[PET-MAD-S 1.6 (machine-learned potential)] barium tritelluride (BaTe3) (space group P-421m, tetragonal), (100) face, 11.9 Å film: surface energy = 0.27 J m⁻²
[SCAN] zirconium carbide Zr3C (space group P6322, hexagonal): theoretical E_gap = 0.00 eV
[PBE+D3(BJ)] ordered Ta0.5Nb0.5S0.5Se1.5 (space group P3m1, trigonal), neutral Se vacancy defect (site 1 of 6), 36-atom cell (remark: doubtful): density of states within about 0.4 eV of the Fermi energy = 0.615 states/eV per atom
[DFT (PBEsol)] barium ruthenium niobium oxide Ba2RuNbO6 (space group P4/mmm, tetragonal): magnetic moment per atom = 0.10 μ_B/atom
[vdW-DF] cubic zirconium oxysulfide, N at the O position, 12.5% N: net spin magnetic moment per cell = 0.939 μ_B, max. atomic spin moment ms = 0.411 μ_B
[rVV10] FeB-type titanium monosilicide(100) slab (space group Pnma, orthorhombic), 6.5 Å film (remark: doubtful): density of states within about 0.2 eV of the Fermi energy = 0.588 states/eV per atom
[DFT (r2SCAN)] MgZrTiO5 (space group Amm2), N substituting for O (next to 2 Mg and 2 Ti), 10% N: unit-cell parameter a = 10.32 Å, b = 3.846 Å, unit cell dimension c = 10.18 Å, ⟨dNN⟩ (dopant site, 4-fold coordination) = 2.110 Å, per-atom volume change ΔV/V0 = 1.501 %
[DFT (PBEsol)] Cd3Se2Te (space group P3m1, trigonal), neutral Te vacancy defect (site 2 of 2), 36-atom cell, from the pure elements: E_form = 2.19 eV
[PBE0] ordered Sn0.5Ge0.5Sb2S1.5Te2.5 (space group Pm, monoclinic) (remark: doubtful: it includes the strain energy of another functional's geometry): E_mix (ref. Ge2Sb4S3Te5 and Sn2Sb4S3Te5, both Pm) = 7.983 meV/atom
[DFT (r2SCAN)] body-centered cubic niobium metal(001) slab, 11.6 Å film: work function = 3.49 eV; vs experiment: work function = 4.02 eV (bcc, single crystal, (001) face)
[DFT (r2SCAN)] CoNiCu (space group P3m1): density of states within about 0.4 eV of the Fermi energy = 0.879 states/eV per atom, near-EF spin polarization = -67.95 %, max. atomic spin moment ms = 1.904 μ_B
[PBE+D3(BJ)] Mo2VS4Se2 (space group Cm), sheet, 2 layers: avg. NN distance rNN = 2.395 Å, separation of the outermost nuclei along the surface normal = 9.268 Å, average layer-to-layer distance = 5.992 Å